At the HISS level, Cl-decorated O vacancy near the interface of amorphous Al2O3 on amorphous SiO2 (d_int = 1.2 Å (in a-Al2O3, from interface #1)) (remark: one site in one model; includes a wider rearrangement of the stack; the same calculation in HSE06 missed its lab check) shows a transition level above valence band of amorphous Al2O3 (+1/-1) of 5.32 eV.